DFT results

r2SCAN predicts that the (012) face of BiInO3 (space group P-1) has a surface energy of 0.60 J/m2.